First-principles data

r2SCAN+rVV10 run on single tungsten adatom on Ta(110) whose surface layer is a quarter Sn (remark: the added element's arrangement is assumed) finished: minimum adatom–Ta distance at the TS of the lowest-barrier hop = 2.36 Å, saddle-point height over the outermost atom of the clean surface, lowest-energy hopping path = 1.56 Å, net atomic charge from Bader analysis at the saddle of the easiest hop = -0.35 e, adatom spin moment magnitude (Hirshfeld) at the lowest-barrier hopping saddle point = 1.73 μB